First-principles data

Task: estimate the binary-encounter-Bethe (BEB) theory on G0W0 levels//ωB97X-D3(BJ) result for gaseous Sn(NEtMe)2 (name: bis(ethylmethylamido)tin) (remark: not checked against measurements).
Answer: peak position of the electron-impact ionization cross section 69 eV

Q: What does DLPNO-CCSD(T)/CBS//B3LYP-D4 plus ωB97M-V/SMD solvation give for the reaction SiF3(Si(GeH3)(SiH3)2) + H2O → SiF3(OH) + SiH(GeH3)(SiH3)2 in aqueous solution (pure water as a continuum only, non-dissociated solutes at 1 mol/L) (remark: checked against only a few measurements)?
A: The Gibbs free energy of reaction at 25 °C is -105.8 kJ/mol.

Task: estimate the r2SCAN+rVV10 result for GaAs(110) + 13.3 Cl/nm² (adsorbed on the bare surface) (in-plane supercell area: 1.35 nm2) (remark: a rebuilt layer, which a real surface needn't reach; this method missed its lab check on level shifts).
Answer: vacuum level shift relative to the unmodified surface, referenced to the electrostatic potential deep in the slab 1.46 eV

Q: What does r2SCAN ΔSCF on r2SCAN+rVV10 geometries give for a C atom (in CH3; bonded to 3 H, and to 2 Hf of the surface) of reacted AlMe2(OiPr) (split into C4H10AlO (on Hf and O) and CH3 (on Hf)) on pristine (001) facet of m-HfO2 (coverage = 0.95/nm2) (remark: its lab check passed, but had no case like this; the surface is metastable, as it has a lower form; other products may be lower)?
A: The C 1s binding energy (referenced to the vacuum level of the adsorbate-free surface, calibrated to one measured line) is 288.71 eV.

Task: estimate the r2SCAN result for an additional yttrium atom in the amorphous ZrB2 matrix (seeded in the largest open-volume sites and relaxed, site-averaged) (remark: a learned potential made the glass).
Answer: Bader charge of Y at the transition state of the easiest hop 1.34 e, volume assigned to yttrium by Bader partitioning at the transition state of the lowest-activation-energy hop 14.7 Å^3, magnetic moment of Y at the saddle point of the lowest-barrier hop 0 μB and Y nearest-neighbor distance in the transition state of the easiest hop 2.33 angstrom

Task: estimate the HSE06 result for the vacancy–gallium complex (V_O–Ga_Al) in alpha-alumina in R-3c (charge -1, spin 1/2, about C1 symmetry, nucleus: O with 3 Al at 1.75 to 1.85 Å, 2.56 Å from the atom with the most spin).
Answer: p-projected spin magnetization within the atom's PAW sphere 0.052 electrons

Q: What does G0W0@ωB97X-D3(BJ)//ωB97X-D3(BJ) give for gaseous AsH2(CF3) (name: (trifluoromethyl)arsine) (remark: not checked against measurements)?
A: The negative of the energy of occupied level 8 relative to vacuum, counted from the highest, degenerate levels grouped is 20.1 eV, the negative of the energy of occupied level 9 relative to vacuum, counted from the highest, degenerate levels grouped is 21.7 eV, the negative of the energy of occupied level 10 relative to vacuum, counted from the highest, degenerate levels grouped is 23.6 eV, the negative of the energy of occupied level 11 relative to vacuum, counted from the highest, degenerate levels grouped is 38.2 eV and the negative of the energy of occupied level 12 relative to vacuum, counted from the highest, degenerate levels grouped is 40.7 eV.

Q: What does r2SCAN+rVV10 give for the reaction Ti(NMe2)3* → Ti(NMe2)2* + NMe2* (further dissociation; following Ti(NMe2)4 → Ti(NMe2)3* + NMe2*; the grafted Ti is bonded to three Cu of the surface) on clean Cu(111) (0.88 nm² simulation cell) (remark: a structure isn't fully relaxed; the saddle may be that of another motion)?
A: The zero-point correction to the activation barrier is -0.04 eV.

Q: What does r2SCAN give for a complex of vanadium on the silicon site and magnesium on the silicon site in 4H-silicon carbide (4H polytype, charge -2, C1 symmetry, local vibrational mode: the highest of 4, mostly of atoms other than the defect's Mg, in a phonon gap)?
A: The squared amplitude of the normalized mass-weighted eigenvector on a C atom 2.09 Å from the defect Mg is 0.33, the squared amplitude of the normalized mass-weighted eigenvector on a C atom 2.08 Å from the defect Mg is 0.19 and the proportion of the vibrational mode's kinetic energy localised on the magnesium of the defect is 0.03.

Task: estimate the HSE06 on r2SCAN geometries result for a Ga atom (bonded to 5 O; 3.41 Å from the defect) at interstitial H (charge -1; as H on metal; nearest metals Ga at 1.7 Å, In at 1.9 Å, In at 2.4 Å, Ga at 2.9 Å and Ga at 3.4 Å) in amorphous In-Ga oxide (In:Ga = 1:2) (remark: such values missed their lab check; a learned potential made the glass; usually not the lowest form at this charge).
Answer: quadrupole interaction constant C_Q of the ⁷¹Ga nucleus 17.6 MHz

Q: What does PBEsol give for the band of the Si-O stretch of OH bonded to Si (mixed with the motion of the slab's own bonds; one mode per cell) at the reacting site after the step O-H* + (O)2Hf(C5H5)(NMe2)* → (O)3Hf(C5H5)* + HNMe2 (earlier: HfCp(NMe2)3 binds at O-H and loses NMe2 as HNMe2, then the grafted group loses NMe2 as HNMe2 to another O-H) on amorphous SiO2 surface with 4.1 OH groups per nm² (slab model with a cell area of 1.5 nm²) (remark: not checked against measurements; one small patch, and a learned potential made the glass; the product may have lower forms; rough, from few k-points)?
A: The integrated IR absorption intensity per cell, summed over both in-plane polarisations is 150 km/mol.

Q: What does DD-PBE0 on HSE06 geometries give for Ge on Ga's site next to Li on Ga's site in wurtzite GaN in P63mc (charge 0, spin 1/2, about Cs symmetry, nucleus: Ga with 4 N at 1.93 to 1.95 Å, 1.94 Å from the atom with the most spin) (remark: the isotropic part lacks core polarization)?
A: The isotropic hyperfine parameter a(⁶⁹Ga) is -91.9 MHz and the axial hyperfine coupling constant b of ⁶⁹Ga (with A∥ = a + 2b) is -0.95 MHz.

Task: estimate the r2SCAN+rVV10 result for a potassium interstitial defect (K_i) in 2H-molybdenum diselenide.
Answer: net atomic charge of K from Bader analysis, defect charge state +1 0.73 e

Q: What does CCSD(T)//ωB97X-D3(BJ) give for the gas-phase dissociative ionization e⁻ + ZrH(vinyl)3 → Zr(vinyl)3⁺ (rearranged) + H + 2 e⁻ (remark: not checked against measurements)?
A: The 0 K thermochemical limit for the reaction is 8.88 eV.

Q: What does r2SCAN give for a Ga atom (bonded to 4 O; 3.83 Å from the defect) at an O vacancy (charge 0; the missing O was bonded to 1 In and 2 Zn; nearest metals Zn at 1.6 Å, Zn at 1.6 Å, In at 2.1 Å, Zn at 2.8 Å and In at 3.0 Å) in amorphous phase of In-Ga-Zn-O with 1:1:2 cation stoichiometry (remark: not checked against measurements; a learned potential made the glass; with the core hole its sign may differ)?
A: The initial-state Ga 1s core-level shift (CLS) from the mean Ga binding energy in the defect-free film is 0.20 eV and the initial-state ΔBE(Ga 1s) vs. the same atom without the defect is -0.04 eV.

Task: estimate the HSE06 result for a silver interstitial defect (Ag_i) in ordered Mg0.5Zn0.5O in Pmc21 (alloy with an ordered atomic arrangement) (remark: a lower state may be missing; this method missed its lab check on levels).
Answer: ZPL (e⁻ capture at q = +2) 3.53 eV, dFC (electron capture, initial charge state +2) 1.01 eV, free-to-bound emission peak (radiative electron capture, initial q = +2) 2.51 eV and emission FWHM at 300 K for electron capture in charge state +2 0.61 eV